Computed values

| Compound | Symmetry | System | Functional | Remark | Result |
|---|---|---|---|---|---|
| Ir₂As₃N | P2₁ | - | r²SCAN | doubtful: the result may have an error that comes from the set-up or the analysis | mean distance from the As site to its first shell of neighbours 2.329 Å |
| ordered InBr₀.₈I₀.₂ | C2/m | - | GGA-PBEsol | - | energy of formation -0.65 eV per atom |
| Ta4CoNi | Cccm | - | PET-OMat-S (machine-learned potential) | - | shear modulus (Hill average) 72.06 GPa; Young's modulus (Hill average) 193.9 GPa; highest zone-centre vibration of the computed cell 318.9 cm⁻¹; energy relative to the Cmme order -3.085 meV/atom; Poisson's ratio (Hill average) 0.345; longitudinal speed of sound in a polycrystal 4.516 km/s |
| ZrTi₂Se₅Te | P3m1 | -1.5% (0001) biaxial strain | HSE | - | density of states within about 0.2 eV of the Fermi level 0.142 states/eV per atom |